r2SCAN predicts that Si-rich a-SiN:H (13% H) containing one added Ga atom (for q = 0, averaged over cells with only the lowest-energy site of each counted) (remark: this method missed its lab check; the glass is a bond-switching model) has a shortest Ga–X distance (X = any atom) of 2.44 Å. r2SCAN predicts that Ga_Al substitutional defect at a 30° Shockley partial with Al core in AlSb in F-43m (Burgers vector 1/6⟨112⟩, line along ⟨110⟩, glide plane (111), core structure: glide set, with its core atoms paired along the line, one defect per 17.5 Å of line) has a nearest-neighbour distance of Ga in the bulk, charge state 0 of 2.67 Å, a Löwdin partial charge of Ga in the bulk for the 0 charge state of -0.16 e and a V<sub>rel</sub> in bulk (charge state 0) of -1.2 Å^3. r2SCAN predicts that an Ga atom dissolved interstitially in amorphous ZrO<sub>2</sub> (for q = +1, averaged over cells with only the lowest-energy site of each counted) (remark: this method missed its lab check; a learned potential made the glass) has a shortest Ga–X distance (X = any atom) of 2.06 Å.